{"compound": "a-InGaZnO₄, initially bare, after adding HBr at 6.0 nm⁻²", "system": "recoil ejection of Br from the surface, PKA: outermost Br with 1 Br–Zn bond to the surface, direction: outward normal, cell: 1.16 nm², temperature: 0 K", "method": "r2SCAN molecular dynamics", "remark": "not checked against measurements; a learned potential made the glass", "minimum recoil energy for ejection [eV]": 4.88, "ratio of the recoil energy threshold to the removal energy with atoms held fixed": 1.22}